| compound | case | theory | remark | initial-state Hf 4f binding-energy shift from the perfect crystal (one atom 2.8 Å from the defect's centre) [eV] |
|---|---|---|---|---|
| m-HfO$_{2}$ | lanthanum–niobium defect pair (La$_\text{Hf}$–Nb$_\text{Hf}$), q = 0 | DFT-r2SCAN | such values missed their lab check, which had only other elements | 0.09 |